Calculated properties

According to r²SCAN, orthorhombic Ru2PtNiAl4 (Pmm2) has a cell length a of 3.089 Å, a lattice parameter b of 4.111 Å, a c of 8.276 Å, a volumetric mass density of 8.909 g/cm^3, a mean NN distance of 2.533 Å and an avg. distance from Pt to its 14 NNs of 2.753 Å.

According to optB88-vdW, Te-site As (site 1 of 2) in trigonal Hf2Se3Te (P3m1) (1 of 8 replaced) has a density of states within about 0.4 eV of the Fermi energy of 0.166 states/eV per atom.

According to r²SCAN, the neutral Ir self-interstitial in tetragonal La2VIr4Si3 (P-4m2) (30-atom simulation cell, with respect to the elemental phases) has a formation energy E_f of 2.6 eV.

At the GAM level, tetragonal Y5Ir4Ni (P4/mmm) shows a density of states within about 0.2 eV of the Fermi energy of 0.485 states/eV per atom.